- monoclinic-phase HfO$_2$(001) capacitor with Ti$_3$AlC(001) electrodes, Al atom (bonded to 1 O at 1.86 Å and 6 Ti at 2.73 to 3.18 Å; 2.8 Å from the defect's centre; in the electrode's outer plane) at Si on Ti's site (in the electrode's outer plane) in a stack: r2SCAN ΔSCF (remark: atoms' shifts narrowly missed their lab check; one small model of the interface; atoms move off their sites; the stack's own moments are left out; the frozen core made Al's shifts 12% off in test molecules) Al 2p CLS vs. the same atom with the defect absent 0.84 eV
- amorphous Al$_2$O$_3$ on (-201) β-Ga$_2$O$_3$, Al atom (bonded to 4 O at 1.80 to 1.87 Å; 1.9 Å from the defect's centre; 2.6 Å into the amorphous Al2O3 from the interface) at an O vacancy (charge 0; 1.0 Å into the amorphous Al2O3 from the interface) in a stack: PBEsol ΔSCF on HSE06 geometries (remark: atoms' shifts narrowly missed their lab check; one small model of the interface; the glass has partly ordered; the frozen core made Al's shifts 12% off in test molecules) ΔBE(Al 2p) vs. the interior mean of defect-free amorphous Al$_2$O$_3$ -0.42 eV, Al 2p initial-state shift with respect to the average binding energy in the interior of the amorphous Al$_2$O$_3$ without the defect 0.09 eV, final-state contribution to the Al 2p core-level shift relative to the mean line inside defect-free amorphous Al$_2$O$_3$ -0.51 eV